Crystal & Space group & System & Theory & Remark & Result \\
\hline
α-cristobalite SiO2 cut along the (101) plane and hydroxylated to 4.9 Q³ Si–OH groups per nm² & - & etch step (*O)SnF3 + HF(g) + H2O(g) → *OH + H2O(g) + SnF4(g) (HF breaking the last Sn-O back bond, with H2O as the proton's relay; once the site has reacted with 2 HF; Sn in place of the reacting Si atom; the site also has a dative bond to *OH), cell area 1.63 nm² & HSE06-D3(BJ)//r²SCAN+rVV10 & r2SCAN+rVV10 missed its lab check on barriers; a barrierless path may exist; a higher saddle may lie on the way; other bonds change too; the saddle covers only a later part of the step; the saddle covers only part of the step & reverse barrier height measured from the adsorbed product state 0.69 eV \\
H⁺ release from aqueous [Mg(C4H5O6)(H2O)5]⁺ to form dissolved [Mg(C4H4O6)(H2O)5] & - & ligand, in any protonation state: L-tartrate & PBE0-D3(BJ)/SMD//B3LYP-D4 with no outer waters and a literature proton hydration energy & the same calculation in ωB97M-V/SMD missed its lab check; the method's mean absolute error on like measurements is 4.1 log units & acid ionization constant (pK_a) at 25 °C 2.2 \\
amorphous In-Zn oxide (In:Zn = 2:1) & - & O atom (neighbours In at 2.14 Å (which has 5 O), In at 2.19 Å (5 O), In at 2.24 Å (6 O), In at 2.28 Å (6 O)), defect-free, quenched sample 1, 1 eV broadening, energy scale calibrated to ZnO's measured peak & r²SCAN with half a core hole & not checked against measurements; a learned potential made the glass & maximum cross-section σ_max of the 1st of 3 O K-edge absorption peaks 1.18 Mb; cross section at the 2nd of 3 maxima in the O K-edge NEXAFS 1.11 Mb; O K-edge NEXAFS cross section at the 3rd of 3 maxima 0.50 Mb \\
ZB GaAs & - & N_As–S_As center, charge 0, spin 1/2, about Cs symmetry, nucleus: N with 4 Ga at 2.04 to 2.08 Å, part of the defect, 2.08 Å from the atom with the most spin & r²SCAN on HSE06 geometries & this charge is never the stable one; probably depends on the cell's size & ¹⁴N nuclear quadrupole coupling constant -0.30 MHz; net unpaired spin inside the atomic Voronoi polyhedron 0.092 electrons \\
the gas-phase ion-pair formation e⁻ + YEt2(OH) → YEt(OH)⁺ (rearranged) + C2H5⁻ + e⁻ & - & - & CCSD(T)//ωB97X-D3(BJ) & not checked against measurements & thermochemical reaction threshold ΔE(0 K) 8.32 eV \\
cubic Pt & Fm-3m & Ar_i, most stable site: Ar substituting for Pt with the Pt atom pushed out, Ar with 13 Pt neighbours, Pt atoms relaxed off their lattice sites, relative to gaseous Ar & RPBE on rescaled r²SCAN geometries & not checked against measurements; run without spin, though r2SCAN would give the crystal moments; the small cell strains the interstitial, raising its energy & energy of solution ΔE_sol (ZPE not included) 10.27 eV; zero-point-corrected dissolution energy (zero-point term from r²SCAN) 10.31 eV \\
additional Ge atom in phosphosilicate glass (PSG) containing one P atom for every eight Si atoms & - & Fermi level at the middle of the band gap & r²SCAN+rVV10 on r²SCAN geometries & not checked against measurements; the glass is a bond-switching model; no lower charge was tried & most stable charge state 0.00 e \\
bare Al(110) & - & recoil ejection of Al from the surface, kick along the outward normal to the Al atom, which has 11 Al-Al bonds to the surface and lies 1.28 Å below the highest atom, 0.90 nm² cell at 0 K & PBEsol on r²SCAN geometries & the same calculation in r2SCAN missed its lab check on differences between elements' cohesive energies & frozen-geometry removal energy E_rem of neutral Al 4.56 eV \\
AlH3Cl(a) → AlH2Cl(a) + H(a) on the Al-terminated (100) face of NiAl & - & - & rev-vdW-DF2 & - & transition-state Al–H bond length for the bond being broken 2.73 Å; magnitude of the imaginary vibrational wavenumber at the saddle point, slab kept rigid 74 1/cm; Q_ads^TS (Bader, net) -1.92 e; E_ZPE(TS) − E_ZPE(IS) -0.05 eV \\
amorphous ternary oxide containing gallium and zinc in a mole ratio of 1 to 2 & - & O atom (neighbours Zn at 1.89 Å (which has 4 O), Zn at 1.93 Å (4 O), Zn at 1.98 Å (4 O), Zn at 2.07 Å (4 O); 3.54 Å from the defect) at an O vacancy holding two H (charge 0; as two H on metals; the missing O was bonded to 1 Ga and 3 Zn; nearest metals Ga at 1.8 Å, Zn at 2.1 Å, Zn at 2.2 Å, Zn at 3.1 Å and Zn at 3.2 Å) & HSE06 on r²SCAN geometries & such values missed their lab check; a learned potential made the glass; includes a lasting rearrangement of the glass & ¹⁷O quadrupole coupling constant (C_Q) 1.90 MHz; quadrupolar asymmetry parameter ηQ 0.75 \\
decomposition of adsorbed CHC to adsorbed C2 and adsorbed H on silicon-terminated NbSi2(10-12) with 11.7 preadsorbed silicon atoms per square nanometer & - & supercell area of 1.53 nm² & harmonic transition-state theory on rev-vdW-DF2 & this method missed its lab check on clean surfaces' barriers; the surface itself rearranges; the layer rearranges into a lower form than its reference; the layer has a lower arrangement that the search missed; the barrier may be too high, as the path starts above the reactants' lowest state; a lower path, on which other bonds change too, may exist & log10 of the reverse reaction rate per site in s⁻¹ at unit coverages and 300 °C -0.3 \\
GaMe3 adsorbed on bare WC(0001), ending in W & - & coverage 1.14 per nm², intact & rev-vdW-DF2 & the same calculation in r2SCAN+rVV10 missed its lab check; at best metastable, as a reacted form is lower in r2SCAN+rVV10 & energy of adsorption, negative when adsorption is favorable -1.92 eV \\
amorphous In-Ga oxide (In:Ga = 1:2) & - & Ga atom (neighbours O at 1.85, 1.87, 1.93 and 2.02 Å; H at 1.72 Å; nearest metal Ga at 2.89 Å; 1.72 Å from the defect) at interstitial H (charge -1; as H on metal; nearest metals Ga at 1.7 Å, In at 1.9 Å, Ga at 3.0 Å, Ga at 3.3 Å and In at 3.3 Å) & HSE06 ΔSCF on r²SCAN geometries & not checked against measurements; a learned potential made the glass; usually not the lowest form at this charge; without the cell's charged background, about 0.2 eV higher per unit of positive charge & Ga 2p binding energy relative to the average for gallium in the defect-free film -0.05 eV \\
P-doped silica glass (PSG, atomic P/Si = 1/8, Si32P4O74 supercell) & - & reaction P=O + HCl → P(Cl)-OH of one molecule with one P=O bond, one typical site, bond length 1.45 Å, first shell of attacked P: O at 1.45, 1.57, 1.57, 1.58 Å, first shell of double-bonded O: 1 P & PBE0-D3(BJ) on r²SCAN+rVV10 geometries & barely checked against measurements; the glass is a bond-switching model; probably about 0.2 eV too low, to judge by coupled cluster on molecules & barrier height ΔE‡ relative to the infinitely separated molecule and glass 1.13 eV; barrier height from the molecule's lowest-energy configuration adjacent to the bond 1.33 eV \\
C-type Y2O3 & - & Al_Y, charge +2, spin 1, on the Y site with 6 O at a mean 2.28 Å, about C2 symmetry, nucleus: Y with 6 O at 2.22 to 2.48 Å, 2.34 Å from the atom with the most spin, mean of 2 alike & HSE & the isotropic part lacks core polarization & ⁸⁹Y HFC principal value (smallest in magnitude) 2.58 MHz; intermediate-magnitude principal value of the ⁸⁹Y hyperfine tensor 2.63 MHz; yttrium-89 principal hyperfine coupling of greatest magnitude 2.92 MHz \\
a free-standing (100) film of 6 cation layers cut from polar orthorhombic (Pca21) Hf0.5Zr0.5O2 & - & polar axis c, Hf and Zr in alternate planes, 1×2 cell, bare, doped with 2 Sc for Hf and 1 O vacancy per 51 Å² cell, dopants in the middle layers & LDA on r²SCAN+rVV10 geometries & not checked against measurements; the doped film is only metastable; includes a rearrangement of a face & solution energy of Sc taking up bixbyite Sc2O3 and giving off monoclinic HfO2 0.505 eV per Sc \\
reaction Zr(MeCp)(CH3)* → Zr(MeCp)* + CH3* on Al-terminated D023-ZrAl3(110) & - & - & rev-vdW-DF2 & - & transition-state Zr–C bond length for the bond being broken 3.54 Å; magnitude of the imaginary vibrational wavenumber at the saddle point, slab kept rigid 79 1/cm; Q_ads^TS (Bader, net) -0.02 e; E_ZPE(TS) − E_ZPE(IS) -0.02 eV \\
dicobalt hexacarbonyl tert-butylacetylene adsorbed on bare Si0.5Ge0.5(100), with buckled dimers (p(2×2)) & - & molecular adsorption, coverage 0.41 nm⁻² & r²SCAN+rVV10 & this method missed its lab check; partly dissociated, with a bond stretched by over 18%; one random arrangement of the alloy & energy of adsorption, negative when adsorption is favorable -2.80 eV \\
F absorbed interstitially beneath the Al-terminated (110) surface of γ-phase TiAl & - & indices of the four-atom cell, the most weakly bound atom of an adsorbed layer of 4.4 F atoms/nm² (3 per cell), with the others left on the surface, most stable site 2.15 to 5 Å deep & BEEF-vdW on rescaled rev-vdW-DF2 geometries & the same calculation in rev-vdW-DF2 missed its lab check on pure metals & energy with respect to surface-adsorbed F 2.76 eV \\
Sb substituting for Si at the metastable form of the coincidence interface of tetragonal MoSi2(110) with O-terminated α-quartz SiO2(0001) & - & one solute atom per 1.59 nm², matched at 9:7 surface cells, rotated by 19°, SiO2 strained by 4.4% and 4% & RPBE & not checked against measurements; an idealized interface, with no sites tried inside the SiO2; the partner has distorted; the clean interface may be only metastable; the solute relaxes over 1 Å off that site & E_seg at the most stable segregation site, relative to a substitutional site in bulk MoSi2 (negative if bound) -1.66 eV \\
aqueous cleavage of the Si-N bond of Si(SiH3)3-NHSiH3 (a cluster model of silicon-rich nitride) by F⁻ & - & 3 additional explicit water molecules, 1 M etchant, associative mechanism & ωB97M-V/SMD//B3LYP-D4 & this method missed its lab check; the vibrations don't confirm a saddle & electronic energy ΔE of the third TS (rupture of the Si–N bond) measured from the isolated reactants 8.4 kJ mol⁻¹ \\
the reaction Co(iPr-amd)2* → Co(iPr-amd)* + iPr-amd* on Si-terminated CoSi2(111) precovered with 5.4 Cl per nm² & - & 1.49 nm² cell, iPr-amd: N,N'-diisopropylacetamidinate & r²SCAN+rVV10//rev-vdW-DF2 & the same calculation in rev-vdW-DF2 missed its lab check on clean surfaces' barriers; a lower path may have been missed; may be bound too weakly, as this method favours another spin & Ea,app (from the gas-phase reactant) 0.99 eV \\
tetragonal GaAlSb2 & P-4m2 & Ca_Ga, ordered structure, atoms exchanged with the bulk elements & rev-vdW-DF2 with HSE06 band edges & not checked against measurements & midgap formation energy 0.20 eV; most stable charge state with the Fermi level at midgap -1 e \\
clean m-HfO2(001) & - & Si atom (in H5Si2; bonded to 3 H and Si) of reacted Si2H6 (split into H5Si2 (on Hf and O) and H (on Hf)), θ = 0.95 nm⁻² & r²SCAN ΔSCF on r²SCAN+rVV10 geometries & not checked against measurements; the surface is metastable, as it has a lower form; other products may be lower & Si 2p3/2 core-electron binding energy shift (ΔCEBE) relative to Si bound to 3 H and Si in an isolated Si2H6 molecule -0.53 eV; ΔBE_initial-state(Si 2p3/2) vs. Si bonded to 3 H and Si in Si2H6(g) 0.60 eV; final-state contribution to the Si 2p3/2 core-level shift relative to Si bonded to 3 H and Si in gas-phase Si2H6 -1.13 eV \\
gas-phase abstraction from Ga(C2H5)3 by atomic fluorine to form Ga(C2H4)(C2H5)2 and HF & - & - & r²SCAN-D4//ωB97X-D3(BJ) & - & reaction enthalpy ΔHr (298 K) -201.3 kJ mol⁻¹ \\
amorphous ternary oxide containing indium and gallium in a mole ratio of 1 to 1 & - & In atom (with a share of the trapped electrons; neighbours O at 2.08, 2.16, 2.18 and 2.40 Å; nearest metal Ga at 2.95 Å; 1.98 Å from the defect) at an O vacancy (charge 0; the missing O was bonded to 2 In and 1 Ga; nearest metals Ga at 1.6 Å, In at 2.0 Å, In at 2.3 Å, In at 3.6 Å and In at 3.7 Å) & r²SCAN & such values missed their lab check, which had only other elements; a learned potential made the glass & nuclear quadrupole interaction constant C_Q(¹¹⁵In) -211 MHz; quadrupolar asymmetry parameter ηQ 0.86 \\
cubic CuZn & Pm-3m & [111] tensile deformation with full transverse and shear relaxation & r²SCAN & past the first instability in r2SCAN & lateral strain ε_lat parallel to [1-10] at 5% axial extension -1.0 %; lateral strain ε_lat parallel to [1-10] at 7.5% axial extension -1.5 %; lateral strain ε_lat parallel to [1-10] at 10% axial extension -2.1 %; lateral strain ε_lat parallel to [1-10] at 12.5% axial extension -2.5 %; lateral strain ε_lat parallel to [1-10] at 15% axial extension -3.1 %; lateral strain ε_lat parallel to [1-10] at 17.5% axial extension -3.6 % \\
amorphous ternary oxide containing indium and zinc in a mole ratio of 5 to 1 & - & In atom (bonded to 5 O at 2.09 to 2.20 Å), defect-free quenched configuration #5 & r²SCAN & such values missed their lab check, which had only other elements; a learned potential made the glass & nuclear quadrupole interaction constant C_Q(¹¹⁵In) 102 MHz; quadrupolar asymmetry parameter ηQ 0.77 \\
β-Si3N4(0001) with 6.0 F and 6.0 NH per nm² & - & top Si atom (originally bonded to 3 N and 1 F) carrying 1 OiPr (the surface has 1 F fewer), 1.50 nm² cell & r²SCAN+rVV10 & - & Bader charge of the Si atom 3.25 e; net Bader charge of all ligands -0.82 e; displacement of the Si atom away from the surface 0.02 Å; shortest silicon–surface bond length 1.70 Å; CN of Si to the surface (remaining bonds, excluding ligands) 3 \\
CH3CH2I on Cp-precovered Ru(0001) (1.9 Cp/nm²) & - & supercell area of 1.59 nm² & RPBE//rev-vdW-DF2 & the same calculation in rev-vdW-DF2 missed its lab check on clean surfaces & Ead (negative = bound) -0.10 eV \\
the aqueous cleavage of the Si-N bond of Si(NH2)3-NH2 (a cluster model of silicon nitride) by HF with H3PO4 & - & 3 further explicit waters, etchant at 1 mol/L, its parts already together, associative path & ωB97M-V/C-PCM//B3LYP-D4 & this method missed its lab check; the change with temperature is unreliable; another of the molecules may react from a side branch more easily; ωB97M-V's Si-N barriers are far below those from measured etch rates & log10 of the reaction rate per bond in 1/s from the Eyring equation at 80 °C with the preassociated etchant complex at 1 M 6.7; log10 of the reaction rate per bond in 1/s from the Eyring equation at 160 °C with the preassociated etchant complex at 1 M 7.9 \\
amorphous 3:1:1 indium-gallium-zinc oxide & - & O atom (bonded to 3 Ga; 3.00 Å from the defect) at interstitial H (charge -1; as H on metal; nearest metals In at 1.8 Å, In at 2.3 Å, In at 2.7 Å, In at 3.0 Å and Ga at 3.2 Å) & HSE06 on r²SCAN geometries & such values missed their lab check; a learned potential made the glass; usually not the lowest form at this charge & ¹⁷O quadrupole coupling constant (C_Q) 5.39 MHz \\